DFT results

At the DFT-HSE06 level, the (112̄0) face of SrCaCu₂P₂ (#164) (d_slab = 6.0 Å) shows an electron affinity of 3.06 eV.
At the WC level, Ta₅Nb₂C₇ (#166) shows a density of states within about 0.4 eV of the Fermi level of 0.327 states/eV per atom.
At the DFT-PBEsol level, TiNbSi4 (F222) shows a volume of 14.1 Å³ per atom.
At the DFT-HSE06 level, the (001) face of LaAu₄ (#139) (d_slab = 4.8 Å) (remark: doubtful) shows a density of states within about 0.2 eV of the Fermi level of 0.364 states/eV per atom.
According to DFT-r2SCAN, the (100) surface of HfPtPdCu (I-4m2) (4.0 Å film) has a density of states within about 0.2 eV of the Fermi level of 0.726 states/eV per atom.
At the HISS level, YGe₂NbO₆ (#38) shows a theoretical smallest direct gap of 4.828 eV.
At the DFT-r2SCAN level, W2Mo13 (P-1) shows a lattice constant a of 5.226 Å, a lattice constant b of 7.051 Å and a lattice constant c of 7.054 Å.
At the r2SCAN+D3(BJ) level, a sheet of Sb2Te5 (C2/m) (2 layers) shows an ionization energy of 5.06 eV.